DFT-PBEsol gives Ba₂Lu₂O₅ [P4/mmm, #123] (at a pressure of 20 GPa) a K_0 of 177 GPa.
DFT-PBEsol gives Ag₇In [Fm-3m, #225] a K_0 of 113 GPa.